Simulation summary

With BLYP, we obtain for Sr₂HfZrS₂O₄ [I4/m] (remark: doubtful: it includes the strain energy of another functional's geometry) a mixing enthalpy with respect to I4/m Sr₂HfZrO₆ and I4/m Sr₂HfZrS₆ of 93.29 meV/atom.